At the r²SCAN+rVV10 level, the (100) surface plane of In2SiS3 (P-1) (terminated by In over S) shows a surface energy of 0.26 J/m².
At the r²SCAN+rVV10 level, the (11-1) surface plane of C4H8CuN4O8 (C2/c) (terminated by O (out of HO3) over N, H, O, HO2 (out of HO3) and H) shows a surface energy of 0.22 J/m².
At the DFT (r2SCAN) level, the (210) surface plane of TaCoGe (Pnma) (terminated by Ge over Ta) shows a surface energy of 2.20 J/m².
At the DFT (r2SCAN) level, the (112) surface plane of LiScF4 (lithium scandium tetrafluoride) (I41/a) (terminated by F over F and F) shows a surface energy of 0.54 J/m².
According to DFT (r2SCAN), the (011) surface plane of ZrNb2C2 (Immm) (terminated by Nb over C) has a surface energy of 2.54 J/m².
According to DFT (r2SCAN), the (100) surface plane of Er2Mo2C3 (C2/m) (terminated by half a plane of C over Er) has a surface energy of 2.46 J/m².
According to DFT (r2SCAN), the (110) surface of MgSO4 (Pnma) (ending in O over O) has a surface energy of 0.64 J/m².
At the DFT (r2SCAN) level, the (101) surface of V5Ge3 (I4/mcm) (ending in V over Ge) shows a surface energy of 1.79 J/m².
According to DFT (r2SCAN), the (110) surface plane of blue gold (AuIn2) (terminated by AuIn2 over AuIn2) has a surface energy of 0.69 J/m².
At the r²SCAN+rVV10 level, the (001) surface plane of Al2GeTe (I-42d) (terminated by half a plane of Al over GeTe) shows a surface energy of 1.02 J/m².
According to DFT (r2SCAN), the (100) surface plane of Cu5Cr2O10 (P-1) (terminated by Cu over O) has a surface energy of 0.53 J/m².
At the r²SCAN+rVV10 level, the (110) surface plane of ordered CdTe0.75S0.25 (Pmn21) (terminated by Te over Cd and Te) shows a surface energy of 0.36 J/m².
According to r²SCAN+rVV10, the (001) surface plane of PdH2S4O14 (P21/c) (terminated by O over O and O) has a surface energy of 0.31 J/m².
At the r²SCAN+rVV10 level, the (130) surface plane of Ba2InAlSe5 (Cmc21) (terminated by 2 Se over 2 Se) shows a surface energy of 0.52 J/m².
According to r²SCAN+rVV10, the (001) surface of Cs3HgBr5 (Pnma) (ending in Br over Cs) has a surface energy of 0.22 J/m².
According to DFT (r2SCAN), the (100) surface of ZrVSi (P4/nmm) (ending in ZrVSi over ZrVSi) has a surface energy of 2.55 J/m².